Calculations on a neutral Y vacancy (site 2 of 2) in Y2In3Al3N8 [P-4] (32-atom cell) with HSE06 yield an average outward relaxation of the first-neighbor shell around the defect of 0.102 Å and a maximum change in position of a host atom of 0.106 Å.

Calculations on a neutral Se vacancy (site 2 of 6) in Ge8SSe6Te [P1] (32-atom cell) with PBEsol yield an average outward relaxation of the first-neighbor shell around the defect of -0.074 Å and a maximum change in position of a host atom of 0.497 Å.

Calculations on a neutral sulfur vacancy defect (v_S) (next to 1 Hf and 2 Re) in HfRe3S4Te4 [R3m, no. 160] (24-atom cell) with r2SCAN yield an average outward relaxation of the first-neighbor shell around the defect of -0.074 Å and a maximum change in position of a host atom of 0.168 Å.

Calculations on neutral copper on the manganese site (Cu_Mn) in stannite-type CuMn2InSe4 [I-42m, no. 121] (32-atom cell) with r2SCAN yield an average outward relaxation of the first-neighbor shell around the defect of -0.096 Å and a maximum change in position of a host atom of 0.101 Å.

Calculations on a neutral hafnium vacancy defect (v_Hf) in Sc4HfN4 [R-3m, no. 166] (36-atom cell) with r2SCAN yield an average outward relaxation of the first-neighbor shell around the defect of 0.127 Å and a maximum change in position of a host atom of 0.141 Å.

With r2SCAN, we obtain for neutral nickel on the copper site (Ni_Cu) in CoNi3CuAl5 [P4mm, no. 99] (40-atom cell) (remark: doubtful: the result may have an error that comes from the set-up or the analysis) an average outward relaxation of the first-neighbor shell around the defect of -0.021 Å.

Calculations on a neutral iron vacancy defect (v_Fe) in BaFeP [P4/nmm, no. 129] (24-atom cell) with PBEsol yield an average outward relaxation of the first-neighbor shell around the defect of -0.074 Å and a maximum change in position of a host atom of 0.112 Å.

Calculations on a neutral Mn vacancy in TaVMn [Imma] (36-atom cell) with r2SCAN yield an average outward relaxation of the first-neighbor shell around the defect of -0.088 Å and a maximum change in position of a host atom of 0.107 Å.

Calculations on a neutral carbon vacancy defect (v_C) in škáchaite (CaCoC2O6) (40-atom cell) with r2SCAN yield an average outward relaxation of the first-neighbor shell around the defect of 0.284 Å and a maximum change in position of a host atom of 0.463 Å.

Calculations on a neutral zinc vacancy defect (v_Zn) (site 3 of 4) in Mg3IrZn8 [Cm, no. 8] (36-atom cell) with r2SCAN (remark: doubtful: the result may have an error that comes from the set-up or the analysis) yield an average outward relaxation of the first-neighbor shell around the defect of -0.186 Å and a maximum change in position of a host atom of 2.163 Å.

Calculations on a neutral calcium vacancy defect (v_Ca) (6-fold site) in Ca2RhGeSn [C2/m, no. 12] (30-atom cell) with r2SCAN yield an average outward relaxation of the first-neighbor shell around the defect of -0.074 Å and a maximum change in position of a host atom of 0.291 Å.

Calculations on a neutral As vacancy (site 4 of 4) in InGa4NAs4 [R3m] (40-atom cell) with r2SCAN yield an average outward relaxation of the first-neighbor shell around the defect of -0.084 Å and a maximum change in position of a host atom of 0.133 Å.

With r2SCAN, we obtain for a neutral aluminum vacancy defect (v_Al) in Mn2Au3Al [P4mm, no. 99] (24-atom cell) an average outward relaxation of the first-neighbor shell around the defect of -0.044 Å and a maximum change in position of a host atom of 0.189 Å.

Calculations on neutral germanium on the silicon site (Ge_Si) in Ge3Si [P2_1/m, no. 11] (32-atom cell) with r2SCAN yield an average outward relaxation of the first-neighbor shell around the defect of 0.039 Å and a maximum change in position of a host atom of 0.041 Å.

Calculations on a neutral Y vacancy (6-fold site) in Y3Se2 [R-3m] (35-atom cell) with r2SCAN yield an average outward relaxation of the first-neighbor shell around the defect of -0.029 Å and a maximum change in position of a host atom of 0.052 Å.

Calculations on a neutral Cr vacancy in CrNi2 [I4/mmm] (27-atom cell) with r2SCAN yield an average outward relaxation of the first-neighbor shell around the defect of -0.007 Å and a maximum change in position of a host atom of 0.035 Å.

Calculations on a neutral Zn-on-Ga antisite (site 5 of 6) in ZnGa6SnN8 [Pm] (32-atom cell) with r2SCAN yield an average outward relaxation of the first-neighbor shell around the defect of 0.058 Å and a maximum change in position of a host atom of 0.073 Å.

With r2SCAN, we obtain for a neutral gallium vacancy defect (v_Ga) (14-fold site) in YPd4Ga8 [C2/m, no. 12] (26-atom cell) an average outward relaxation of the first-neighbor shell around the defect of -0.054 Å and a maximum change in position of a host atom of 0.331 Å.

Calculations on a neutral Zn-on-Mg antisite (site 3 of 3) in Mg5CuZn4 [P4/mmm] (40-atom cell) with r2SCAN yield an average outward relaxation of the first-neighbor shell around the defect of -0.088 Å and a maximum change in position of a host atom of 0.332 Å.

With r2SCAN, we obtain for a neutral antimony vacancy defect (v_Sb) (site 1 of 5) in Ga7As2Sb5 [Cm, no. 8] (42-atom cell) (remark: doubtful: a label or description may not fit the structure that was computed) an average outward relaxation of the first-neighbor shell around the defect of -0.816 Å.

With r2SCAN, we obtain for a neutral Ag-on-Au antisite (site 1 of 3) in Sr2Au4AgGa3 [C222] (30-atom cell) an average outward relaxation of the first-neighbor shell around the defect of 0.035 Å and a maximum change in position of a host atom of 0.225 Å.

With r2SCAN, we obtain for a neutral In vacancy (site 3 of 4) in In2GaAlSb4 [Pm] (32-atom cell) an average outward relaxation of the first-neighbor shell around the defect of -0.274 Å and a maximum change in position of a host atom of 0.365 Å.

Calculations on a neutral nitrogen vacancy defect (v_N) (next to 6 In) in YSc2In3N6 [P4/mmm, no. 123] (48-atom cell) with r2SCAN yield an average outward relaxation of the first-neighbor shell around the defect of 0.030 Å and a maximum change in position of a host atom of 0.042 Å.

With r2SCAN, we obtain for a neutral Cl vacancy in CsInVCl6 [P312] (27-atom cell) (remark: not the ground state) an average outward relaxation of the first-neighbor shell around the defect of -0.170 Å and a maximum change in position of a host atom of 0.764 Å.

With r2SCAN, we obtain for a neutral Sc-on-Al antisite in Sc2Pt3Al [R-3m] (24-atom cell) an average outward relaxation of the first-neighbor shell around the defect of 0.049 Å and a maximum change in position of a host atom of 0.057 Å.

Calculations on neutral phosphorus on the antimony site (P_Sb) in Ga3AlP3Sb [Pmm2, no. 25] (32-atom cell) with r2SCAN yield an average outward relaxation of the first-neighbor shell around the defect of -0.184 Å and a maximum change in position of a host atom of 0.192 Å.

With r2SCAN+rVV10, we obtain for a neutral sulfur vacancy defect (v_S) (next to 2 Pt and 1 Ti) in TiSnPtS6 [Cm, no. 8] (27-atom cell) an average outward relaxation of the first-neighbor shell around the defect of 0.146 Å and a maximum change in position of a host atom of 0.429 Å.

With r2SCAN, we obtain for a neutral V vacancy (site 2 of 2) in V4W3 [I4/mmm] (35-atom cell) an average outward relaxation of the first-neighbor shell around the defect of -0.071 Å and a maximum change in position of a host atom of 0.085 Å.

Calculations on neutral magnesium on the iridium site (Mg_Ir) in MgIr2In [P4/mmm, no. 123] (32-atom cell) with r2SCAN yield an average outward relaxation of the first-neighbor shell around the defect of 0.072 Å and a maximum change in position of a host atom of 0.092 Å.

With r2SCAN, we obtain for a neutral lead vacancy defect (v_Pb) (site 1 of 3) in alamosite (PbSiO3) (60-atom cell) an average outward relaxation of the first-neighbor shell around the defect of 0.085 Å and a maximum change in position of a host atom of 0.638 Å.

With r2SCAN, we obtain for a neutral Mg vacancy (site 2 of 2) in Mg2CdO3 [Cc] (36-atom cell) an average outward relaxation of the first-neighbor shell around the defect of 0.326 Å and a maximum change in position of a host atom of 0.392 Å.

With r2SCAN, we obtain for a neutral potassium vacancy defect (v_K) in KTiF2Cl2 [P4/mmm, no. 123] (24-atom cell) an average outward relaxation of the first-neighbor shell around the defect of 0.096 Å and a maximum change in position of a host atom of 0.097 Å.